Simulation summary

Compound & System & Method & Remark & ΔE relative to on-surface O [eV] \\
\hline
Si-terminated TaSi$_2$(10$\bar{1}$2) with subsurface interstitial O & least strongly bound atom of the O adlayer (9.8 nm⁻², 10 per cell), lowest-energy site at a depth of up to 2.15 Å, other adatoms remaining on the surface & RPBE on rescaled rev-vdW-DF2 geometries & the same calculation in rev-vdW-DF2 missed its lab check on pure metals; reference state: metastable, as a structure with one of the layer's atoms under the surface lies lower & -0.14 \\